First-principles data

1. C₄Si₃V (P3m1): MACE-MPA-0 (machine-learned potential) elastic constant C44 77.86 GPa, Poisson's ratio (Hill average) 0.276, longitudinal speed of sound in a polycrystal 9.791 km/s, transverse speed of sound in a polycrystal 5.447 km/s, elastic Debye temperature 815.5 K
2. ordered InGa₀.₅Al₀.₅S₃ (R3): MACE-MPA-0 (machine-learned potential) elastic constant C44 19.29 GPa, Poisson's ratio (Hill average) 0.353, longitudinal speed of sound in a polycrystal 5.214 km/s, transverse speed of sound in a polycrystal 2.483 km/s, elastic Debye temperature 304.4 K